Computed values

Compound  Symmetry  Case  Theory  Remark  E_vac − E_VBM [eV]  experimental value
Cd2HgS2Te(11-20) slab  No. 156  6.4 Å slab  DFT (PBEsol)  -  5.54  -
rock salt NaCl(001) slab  No. 225  8.4 Å slab  DFT (PBE)  -  6.73  NaCl (Fm-3m): ionisation energy 9 eV
IrPdSi2(100) slab  No. 31  7.0 Å slab  DFT-LDA  -  4.83  -
Cd4S3Te(11-20) slab  No. 166  3.9 Å slab  r2SCAN meta-GGA  -  5.46  -
Pb2SSe(110) slab  No. 99  18.4 Å slab  DFT (PBE)  -  4.52  -
WSSe  No. 160  2D form, layer count 1  DFT-LDA  doubtful  6.01  -
α-V2O5(010) slab  -  5.8 Å slab  DFT (PBE)  -  6.59  -
3C-SiC  F-43m  (110) surface, 9.2 Å film, hydrogen-capped  DFT (PBEsol)  -  5.09  -
α-quartz SiO2  P3121  (0001) surface, 10.9 Å film  DFT-LDA  -  8.62  SiO2 (amorphous): ionisation energy 9.4 eV
Bi6Te5SSe3  -  2D form  DFT (PBEsol)  doubtful  5.91  -
PbBrI  No. 160  2D form, number of layers: 3  DFT-LDA  doubtful  5.90  -
YScO3(010) slab  No. 11  5.6 Å slab  r2SCAN meta-GGA  -  4.69  -
wurtzite CuCl(11-20) slab  -  7.7 Å slab  DFT (PBE)  -  5.07  -
Al2O3  Pbcn  (010) surface, 7.2 Å film  DFT (PBEsol)  -  6.38  -
BiSi2NbO8(100) slab  No. 119  6.9 Å slab  PBE0@PBE  -  7.93  -
CsCNO(100) slab  No. 62  3.9 Å slab  DFT (PBEsol)  -  5.90  -